[r2SCAN] Fe2IrBe (P42/mmc): self-consistent anisotropy field Ba at the r2SCAN level = -16.8 T, self-consistent r2SCAN magnetic hardness parameter = 0.00, upper bound on (BH)_max from self-consistent r2SCAN = 0 kJ/m³, μ_0M (r2SCAN) = 1.48 T
[r2SCAN] Cr3 Mg1 Te6 (P-31m): self-consistent anisotropy field Ba at the r2SCAN level = 18.0 T, self-consistent r2SCAN magnetic hardness parameter = 4.91, upper bound on (BH)_max from self-consistent r2SCAN = 28 kJ/m³, μ_0M (r2SCAN) = 0.37 T
[r2SCAN] Fe1 Ga1 Ir1 (C2/m): self-consistent anisotropy field Ba at the r2SCAN level = 13.8 T, self-consistent r2SCAN magnetic hardness parameter = 2.77, upper bound on (BH)_max from self-consistent r2SCAN = 161 kJ/m³, μ_0M (r2SCAN) = 0.90 T
[r2SCAN] B2 Fe4 Mn1 P1 (I4/mcm): self-consistent anisotropy field Ba at the r2SCAN level = -0.3 T, self-consistent r2SCAN magnetic hardness parameter = 0.00, upper bound on (BH)_max from self-consistent r2SCAN = 0 kJ/m³, μ_0M (r2SCAN) = 1.68 T